In3Ga3Al2P8 (No. 16), Zn-for-Al substitution (Zn_Al), substitution level 1/4 | HSE06 hybrid DFT (remark: doubtful: it includes the strain energy of another functional's geometry) | substitutional energy: 1.82 eV